DFT results

formula, system, theory, net IAO charge on the outer-sphere waters [e]
Si(C3H2O4)(OH)3⁻ (aq), "trigonal bipyramidal, singlet, ligand bound by 2 carboxyl O; ligand, in any protonation state: malonate", ωB97M-V/SMD//B3LYP-D4 with 12 explicit outer waters, -0.21